Compound & Case & Theory & Remark & abs(E_domain 1 − E_domain 2) of the defect [eV] \\
\hline
substitutional Y on the Hf site with a paired O vacancy at the 180° domain boundary on the (010) plane in polar Pca2₁ HfO2 & tetragonal mode unflipped at the wall, zero polar-layer shift, total defect charge +1, sites (0, 0, 0) and (-0.25, -0.25, 0.25) of the nonpolar prototype cell, 3-fold O site, areal pair density 1/(53 Å²) & PBEsol on r2SCAN+rVV10 geometries & not checked against measurements; uncorrected for its images' field, which can attract the wall & 0.097 \\